Calculated properties

the gas-phase reaction Al(N(CH3)2)2I → Al(N(CH3)2)2 + I was studied in a collision-limit estimate on ωB97M(2)//PBE0-D3(BJ) with Lindemann falloff (remark: not checked against measurements), where its log10 of the upper-bound first-order rate constant (s⁻¹) at 300 °C under 100 Pa of N2 equals -16.2.
Within a collision-limit estimate on PBE0-D3(BJ) with Lindemann falloff, the gas-phase reaction F2 → 2 F (remark: not checked against measurements) is found to have a log10 of the upper-bound first-order rate constant (s⁻¹) at 300 °C under 100 Pa of N2 of -5.5.
the gas-phase reaction CH2CHCHCCCH2 → CH2CHCCCCH2 + H was studied in a collision-limit estimate on ωB97M-V//PBE0-D3(BJ) with Lindemann falloff (remark: not checked against measurements), where its log10 of the upper-bound first-order rate constant (s⁻¹) at 300 °C under 100 Pa of N2 equals -16.4.
Within a collision-limit estimate on r²SCAN-D4//PBE0-D3(BJ) with Lindemann falloff, the gas-phase reaction CF2CCHCCF → CF2CCCCF + H (remark: not checked against measurements) is found to have a log10 of the upper-bound first-order rate constant (s⁻¹) at 300 °C under 100 Pa of N2 of -11.1.